Simulation summary

With r2SCAN meta-GGA, we obtain for Sn2Ca4N in I4_1/amd a density of states at the Fermi level of 0.49 per eV per atom.

With r2SCAN meta-GGA, we obtain for PtMn2Sr8N8 in C2/m a shear elastic modulus of 35.5 GPa, an elastic modulus of 90.8 GPa, a transverse contraction ratio of 0.28, a crystallographic density D_x of 5.18 g/cm³, a K of 67.7 GPa and a universal anisotropy index A^U of 0.21.

With r2SCAN meta-GGA, we obtain for NiCaAs2 in I-4m2 an E_form of -0.75 eV per atom.

Calculations on NaAcTiO4 in P4/nmm with r2SCAN meta-GGA yield a distance to the convex hull of 5 meV/atom, an E_coh per atom of 6.17 eV per atom, a crystallographic density D_x of 6.21 g/cm³ and a formation energy per atom including spin-orbit coupling of -3.215 eV per atom.

Calculations on NpBr4 in P2/c with r2SCAN+rVV10 yield a distance to the convex hull of 15 meV/atom, an E_coh per atom of 3.75 eV per atom and a crystallographic density D_x of 5.27 g/cm³.

Calculations on Ni7Zr4Ge6 in Im-3m with r2SCAN meta-GGA yield a L* of 76, an a* of 1, a CIELAB yellow-blue coordinate b* of 3 and a CIELAB chroma C* of 3.

Calculations on CaCd2As2 in P-3m1 with r2SCAN meta-GGA yield an electric field gradient V_zz at As of 0.70 ×10²¹ V/m², an EFG asymmetry (As) of 0.00, a magnitude of the As quadrupole coupling constant of 5.24 MHz and a highest pure quadrupole resonance frequency of arsenic of 2.62 MHz.

Calculations on TiSiTe6 in C2/m with r2SCAN+rVV10 yield a shear elastic modulus of 15.8 GPa, an elastic modulus of 39.2 GPa, a transverse contraction ratio of 0.24, a crystallographic density D_x of 5.96 g/cm³, a K of 22.8 GPa and a universal anisotropy index A^U of 2.2.